Compound & Space group & Case & Functional & Remark & Result \\
\hline
rutile TiO2 with 2 Al for Ti and 1 O vacancy in 8 formula units & - & lowest arrangement found, (001) film at +2% biaxial strain, space group Cm, the ideal rutile cell's axes a ≤ b, single domain at 0 K and fixed strain & DFT (LDA) & the same calculation in r2SCAN+rVV10 missed its lab check; r2SCAN+rVV10 missed a lab check of how strain shifts anatase's soft mode; undoped rutile TiO2 comes out much too soft & polarization induced by 1 MV/cm (normal to the film, in the softer sense) 6.61 μC/cm²; energy density stored at 1 MV/cm (normal to the film, in the softer sense) 3.30 J/cm³ \\
bond scission of adsorbed CH$_3$CH$_2$I that gives CH$_3$CHI* and H* on iridium (111) & - & - & harmonic transition-state theory on optB88-vdW//rev-vdW-DF2 & the same calculation in rev-vdW-DF2 missed its lab check on barriers; a reactant or product has no intact minimum & log10 of the forward rate constant in s⁻¹ (200 °C) 4.4; log10 of the forward rate constant in s⁻¹ (300 °C) 5.8; log10 of the forward rate constant in s⁻¹ (400 °C) 6.7; log10 of the reaction probability per collision from the gas (300 °C) -1.0 \\
pristine molybdenum (110) substrate & - & surface Mo atom (bonded to H and 10 Mo, and to N of the adsorbate; 0.1 Å above the adsorbate-free surface's top heavy atom) beside the adsorbed product of the step N2H4 → NHNH2* + H* (N2H4 dissociates at a bond to H), surface concentration Γ = 0.89 nm⁻² & RPBE ΔSCF on r2SCAN+rVV10 geometries & the product may have lower forms & core-level Mo 3d5/2 binding energy (from the Fermi level, calibrated to one measured line) 227.85 eV; core-level Mo 3d5/2 binding-energy shift (relative to the substrate's own line) -0.04 eV \\
amorphous SiO2 with 4.1 Si-CH3 per nm² & - & C atom (in a molecule with no bond to the surface; bonded to 3 F and C; one of 2 alike) of intact adsorbed hexafluoroacetylacetone (enol), coverage 0.69 per nm² & HSE06 ΔSCF on r2SCAN+rVV10 geometries & not checked against measurements; one small patch, and a learned potential made the glass; at best metastable, as a reacted form is lower & core-level C 1s binding-energy shift (relative to C bonded to 3 F and C in gaseous Hhfac, 1.32, 1.34, 1.35 and 1.54 Å from its heavy neighbours) -1.17 eV \\
rock salt GaN with Zn on 8.33% of the cation sites and O on 8.33% of the anion sites & - & stress-free, one quasi-random Ga44Zn4N44O4 cell & DFT-r2SCAN & the same calculation in r2SCAN+rVV10 missed its lab check & energy relative to the wurtzite phase 859.5 meV per formula unit \\
HfP$_2$ & Pnma, #62 & - & rev-vdW-DF2 & - & shortest Hf-P distance 2.671 Å; shortest P-P distance 2.368 Å \\
WF(g) + e⁻ → W⁻(g) + F(g) & - & - & CCSD(T)//ωB97X-D3(BJ) & not checked against measurements & thermochemical threshold energy at 0 K 4.24 eV \\
amorphous MoO$_3$ with 4.1 OH/nm² (model of the native oxide on Mo) & - & reaction O-H* + Ru(chd)(CO)3 → O-Ru(CO)3(chd·H)* (Ru(chd)(CO)3 = tricarbonyl(1,3-cyclohexadiene)ruthenium), surface cell area 1.46 nm² & optB88-vdW//r2SCAN+rVV10 & r2SCAN+rVV10 missed its lab check on barriers; an electron probably moves on adsorption; one patch of a glass that a learned potential made & activation barrier (from the adsorbed state) 1.07 eV \\
hydroxylated monoclinic ZrO2(-111), with 4.5 bridging OH per nm² & - & reaction HfCp2Me2 → Hf(C5H5)2Me* + Me* (HfCp2Me2 = bis(cyclopentadienyl)dimethylhafnium), 1.33 nm² cell & r2SCAN+rVV10 & not checked against measurements & reaction energy (from the separated reactants to the adsorbed products, with the surface annealed) -1.25 eV \\
amorphous Si$_3$N$_4$ with 4.3 NH$_2$ and 4.3 NH per 100 Å² of surface & - & reaction [C4H10N]H* + HfCp(NMe2)3 → [C4H10N]Hf(C5H5)(NMe2)2* + HNMe2 (HfCp(NMe2)3 = (cyclopentadienyl)tris(dimethylamido)hafnium) at a full inhibitor layer of butylamine (bound by BuNH2 → C4H11N*; 1.7 per nm²), less one molecule per cell,, 1.16 nm² surface unit cell, gas-phase pressure of 10 Pa & transition-state theory on ωB97M-V//r2SCAN+rVV10 & not checked against measurements; its edge-sharing tetrahedra may be unusually reactive; one patch of a glass that a learned potential made; the slab has a lower form; with estimated vibrations & Arrhenius activation energy of the reaction from the adsorbed state (250 °C) 0.69 eV; log10 of the rate constant of the reaction from the adsorbed state in s⁻¹ (250 °C) 5.2; log10 of the reverse rate constant in s⁻¹ (250 °C) 10.5; log10 of the reaction probability per collision (250 °C) -2.4 \\
the gas-phase reaction Al(hfac)Cl2 → Al(CF3)Cl2 + CF3C(O)CHCO & - & hfac: hexafluoroacetylacetonate & r2SCAN+rVV10//PBE0-D3(BJ) & not checked against measurements & reaction enthalpy at 298 K 363.1 kJ/mol \\
interstitial Mo in OH-containing a-SiO$_2$ at one OH group per six Si & - & averaged over the lowest-energy site in each cell & PBEsol on r2SCAN geometries & not checked against measurements; the glass is a bond-switching model; this method may prefer other sites & transition level above valence band (+3/+2) 0.28 eV; transition level above valence band (+2/+1) 1.55 eV \\